Simulation summary

Crystal & Method & Result \\
\hline
CCHCH2CHCCH2CH2CO adsorbed on Ir(111) & rev-vdW-DF2 & shortest bond from adsorbate C to surface Ir 1.97 Å; shortest bond from adsorbate O to surface Ir 2.16 Å; longest C-C bond length within the adsorbate 1.53 Å; C-O bond length within the adsorbate 1.27 Å \\
cyclo-CCH₂CH₂CHCHCHCH₂CH_ads at the Al/Ir-terminated IrAl(110) surface & rev-vdW-DF2 & shortest bond from adsorbate C to surface Ir 2.08 Å; shortest bond from adsorbate C to surface Al 2.23 Å; shortest bond from adsorbate H to surface Ir 1.82 Å; longest C-C bond length within the adsorbate 1.55 Å; C-H bond length within the adsorbate 1.22 Å \\